When CdZnGe2O6 [R3] is calculated with HSE06, the calculated smallest direct band-gap energy Eg,dir is 3.21 eV, the calculated density is 7.01 g/cc and the signed distance to the hull of all other phases (positive above) is 138 meV atom⁻¹.